Compound & Space group & System & Functional & Heat of formation [eV atom⁻¹] & experiment \\
\hline
rhombohedral AuCl₆Cs & R3̄m & - & r2SCAN+rVV10 & -0.84 & - \\
hexagonal GaMgNi & P6₃/mmc & NM calculation & DFT-r2SCAN & -0.28 & - \\
monoclinic CrNaO₄Ti & P2/m & - & DFT (LDA) & -2.64 & - \\
monoclinic BiF₂OTl & Pm & - & DFT-r2SCAN & -1.80 & - \\
tetragonal NiRuSb₂Ti₂ & I4̄2d & - & DFT-PBE & -0.60 & - \\
Cs4BaS3 & Cmcm & - & DFT-PBE & -1.19 & - \\
FeVF4 & Cmmm & - & r2SCAN+U & -2.76 & - \\
Sr5PtCdTl & Ima2 & - & DFT-r2SCAN & -0.50 & - \\
monoclinic AsP₂SbSe₆ & Cm & NM calculation & vdW-DF-cx & -0.07 & - \\
Cr2P2O7 & C2/m & - & r2SCAN+rVV10 & -2.28 & - \\
cubic H₈NiV₃ & Pm3̄m & - & DFT-r2SCAN & -0.18 & - \\
orthorhombic AlLiO₄Sr₂ & Cmc2₁ & - & DFT-r2SCAN & -2.91 & - \\
rhombohedral AlCoFe₄O₈ & R3m & - & r2SCAN+U & -1.91 & - \\
Cr3Ni & P4/mmm & - & DFT-r2SCAN & 0.09 & - \\
ScPtC & F-43m & - & DFT-r2SCAN & -0.17 & - \\
cubic AgMg₃ & Fm3̄m & - & DFT-r2SCAN & -0.08 & - \\
CdSe & P4/nmm & - & HSEsol & -0.56 & CdSe (α, P63mc): formation enthalpy = -143.1 kJ/mol (298 K) \\
rhombohedral Ca₂GeN₄Zn₂ & R3̄m & - & DFT-r2SCAN & -0.46 & - \\
triclinic (C₄H₈O₄)Cl₂ & P1̄ & - & r2SCAN+D4 & -0.72 & - \\
tetragonal AgRbTe & P4/nmm & - & r2SCAN+rVV10 & -0.72 & - \\
monoclinic B₂CaO₄ & C2 & - & DFT-r2SCAN & -2.89 & B2CaO4 (Pbcn): formation enthalpy = -2031 kJ/mol (298 K) \\
orthorhombic Au₇In₂Y₃ & Immm & - & DFT-r2SCAN & -0.75 & - \\
orthorhombic C₄Cu₂HgN₄ & Pmmm & - & r2SCAN+rVV10 & 0.18 & - \\
monoclinic AuC₃HgKN₃ & C2/m & - & DFT-PBEsol & 0.19 & - \\
triclinic C₅H₂NBr₃Cl₂ & P1 & NM calculation & r2SCAN+D4 & 0.06 & - \\
monoclinic F₄O₄Pt₃ & C2/m & - & r2SCAN+D4 & -0.95 & - \\
tetragonal Au₄IrO₄ & I4/m & - & DFT-r2SCAN & 0.03 & - \\
monoclinic P₂S₈ & C2/c & - & r2SCAN+D4 & -0.06 & - \\
trigonal HfIr₂Si₂ & P3̄m1 & - & DFT-r2SCAN & -0.68 & - \\
Ni7Rh4H4 & I4/mmm & - & DFT-r2SCAN & 0.04 & - \\
trigonal As₂BaPt₂Sr & P3̄m1 & - & DFT-r2SCAN & -1.14 & - \\
BaGe2S5 & C2 & - & r2SCANh & -0.99 & - \\